Simulation summary

r2SCAN-L gives Y2O2Te (P-3m1) a mean electron mass of 0.65 m_e.

r2SCAN meta-GGA predicts that Sr3Sc2O6 (I4/mmm, tetragonal) has a mean electron mass of 1.32 m_e.

DFT-LDA gives In2SnS5 (P1, triclinic) a mean electron mass of 0.20 m_e.

vdW-DF3-opt1 predicts that Ba2ScAgO4 (P4/mmm, tetragonal) has a mean electron mass of 1.74 m_e.

GLLB-SC predicts that Sr2NF (R-3m) has a mean electron mass of 0.41 m_e.

DFT (PBEsol) gives ZnZrO3 (R-3) a mean electron mass of 2.02 m_e.

DFT-LDA gives Ag2GeS3 (Cc, monoclinic) a mean electron mass of 0.09 m_e.

TASK gives Sr4SSe3 (Pmmm) (remark: doubtful) a mean electron mass of 0.41 m_e.

BLYP predicts that Li2SrSnTeSe3 (Cm, monoclinic) (remark: doubtful: it relaxed to a cell whose proportions differ from the given one's by over 8%) has a mean electron mass of 0.54 m_e.

r2SCAN meta-GGA predicts that AuGaSe2 (I-42m, tetragonal) has a mean electron mass of 0.47 m_e.

DFT (PBEsol) gives Y5InN6 (P2/m) a mean electron mass of 0.22 m_e.

DFT (PBEsol) gives Mg2Cd3S4Se (Imm2, orthorhombic) a mean electron mass of 0.17 m_e.

HISS+SOC predicts that MgZn3S2Te2 (Pm) has a mean electron mass of 0.19 m_e.

MS-PBEl gives CdAlPS (R3m, rhombohedral) a mean electron mass of 0.20 m_e.

LAK gives CuGa3P2Se2 (P-4m2) (remark: doubtful) a mean electron mass of 0.24 m_e.

TASK predicts that BeMgCd2Te4 (P-42m) has a mean electron mass of 0.19 m_e.

DFT (PBEsol) gives InCdGaF6 (P312, trigonal) a mean electron mass of 0.50 m_e.

rSCAN predicts that Ba2MgO3 (P-3m1, trigonal) has a mean electron mass of 0.57 m_e.

TASK gives CdZn4S4Se (R3m, rhombohedral) a mean electron mass of 0.23 m_e.

r2SCAN meta-GGA predicts that Ca2ScTaO6 (R-3, rhombohedral) has a mean electron mass of 0.83 m_e.

r2SCAN meta-GGA predicts that CsK4Cl5 (Immm, orthorhombic) has a mean electron mass of 0.45 m_e.

DFT (PBEsol) gives Cd3BeSeTe3 (R3m, rhombohedral) a mean electron mass of 0.08 m_e.

DFT (PBEsol) predicts that Na2HgTe2 (I4/mmm, tetragonal) has a mean electron mass of 0.24 m_e.

r2SCAN meta-GGA predicts that CsRbK2MgAs2 (R3m) has a mean electron mass of 0.25 m_e.